Computed values

[r2SCAN] iron disilicide in Cmcm, #63: shear modulus = 126 GPa, Young's modulus = 311 GPa; vs experiment: FeSi2 (Cmce): Young's modulus 205 GPa
[HSE06] Sr3Lu2O2F8 in I4/mmm, #139: computed band gap = 6.01 eV
[r2SCAN+U] NaCrCl3 in C2/c, #15: energy of formation = -1.60 eV/atom
[r2SCAN] LiMoF6 in Fm-3m: net moment = 0.12 μB/atom